formula  space group  system  theory  remark  electron work function [eV]
silicon telluride (Si2Te3)  -  atomically thin sheet  r²SCAN  doubtful  4.79
VSnO4  I41md  (110) surface, 9.2 Å film  LDA  -  5.76
CaNiO3 (calcium nickel oxide)  I4/mcm  (100) surface, 5.0 Å thick  PBEsol  -  5.81
Y3RuGa3Ge2  P-62m  (10-10) surface, 6.0 Å film  r²SCAN  -  3.34
Ni-Au-Cu compound Ni2AuCu8  -  (001)-cut slab, ~11 Å thick, indexed on the ordered crystal's axes, outermost Cu replaced by Pt  PBEsol  -  5.01
Nb-W-Mo compound NbW2Mo  Immm  (010) surface, 6.7 Å thick  AM05  -  4.40
SrZn2Ge2 (strontium zinc germanide)  P4/nmm  (100) surface, 6.5 Å thick  rev-vdW-DF2  -  4.15
VFeSb  P63/mmc  (10-10) surface, 11.3 Å film  PBEsol  doubtful  4.54